ThMg (space group #221) | r2SCAN | intermediate-to-maximum principal plasma frequency ratio 1 | solar absorptance of a flat surface 33 % | visible light transmission (VLT) at 10 nm film thickness 16 % | plasmonic figure of merit −ε′/ε″ at 633 nm 0.46 | reflectance at 633 nm 70 % | 633 nm reflectivity contrast between light polarizations 0 points
Ca2Pd2Cu (space group #71) | r2SCAN | intermediate-to-maximum principal plasma frequency ratio 0.98 | solar absorptance of a flat surface 44 % | visible light transmission (VLT) at 10 nm film thickness 40 % | plasmonic figure of merit −ε′/ε″ at 633 nm 0.28 | reflectance at 633 nm 50 % | 633 nm reflectivity contrast between light polarizations 30 points
LaPt2B2C (space group I4/mmm) | r2SCAN | intermediate-to-maximum principal plasma frequency ratio 0.89 | solar absorptance of a flat surface 50 % | visible light transmission (VLT) at 10 nm film thickness 33 % | plasmonic figure of merit −ε′/ε″ at 633 nm 0.00 | reflectance at 633 nm 44 % | 633 nm reflectivity contrast between light polarizations 3 points
Sb8S3 (space group #166) | r2SCAN+D4 (remark: only rough, in a semimetal) | intermediate-to-maximum principal plasma frequency ratio 1